First-principles data

Q: What does PW6B95-D3(BJ)//ωB97X-D3(BJ) give for the gas-phase protolysis Al(CH3)2I + HI → Al(CH3)I2 + CH4?
A: The ΔH$_r$(T = 298 K) is -149.2 kJ/mol.

Task: estimate the r2SCAN result for a substitutional cadmium impurity at the silicon site in hafnon (hafnium silicate).
Answer: unpaired-spin count for q = +2 0.0, unpaired-spin count for q = +1 1, unpaired-spin count for q = -1 1, unpaired-spin count for q = -2 0.0, unpaired-spin count for q = -4 0.0 and local magnetic moment on the Cd atom in charge state +1, within its PAW sphere 0.00 μ_B

Q: What does ωB97X-D3(BJ) give for the saddle point for the gas-phase Ta(NH$_2$)$_2$F$_3$ + NH$_3$ → Ta(NH$_2$)$_3$F$_2$ + HF protonolysis reaction (singlet path)?
A: The modulus of the imaginary frequency ω‡ is 93 cm⁻¹ and the Hirshfeld partial charge summed over the first reactant's atoms is -0.06 e.

Q: What does ωB97M-V/SMD//B3LYP-D4 give for OH⁻ attack on a TaO(OH)$_2$-OTaO(OH)$_2$ cluster representing Ta$_2$O$_5$ with Ta–O bond rupture in aqueous medium (2 further explicit waters, etchant at 1 mol/L, hydrolysis) (remark: this method missed its lab check; rough, as its top isn't a saddle; the metal has fewer neighbors than in many solids, so may react far more easily than its film; the metal may hold too few waters; ωB97M-V's barriers on metals are below measured ones; forms with a further bridge, which can be much lower, were left out)?
A: The contribution of the gas-phase electronic energy to Δ‡G at T = 25 °C is 40.3 kJ/mol, the continuum solvation contribution to ΔG‡ at 25 °C is 18.0 kJ/mol, the ΔZPVE term in ΔG‡ (25 °C) is -6.4 kJ/mol, the thermal enthalpy contribution to the Gibbs free energy of activation at 25 °C is -0.1 kJ/mol and the −TΔ‡S (25 °C) is -1.8 kJ/mol.